DFT results

We ran MS2 on Mg4Te3Se in P63mc and found that its E_mix (ref. MgTe and MgSe, both P63mc) is 8.957 meV atom⁻¹.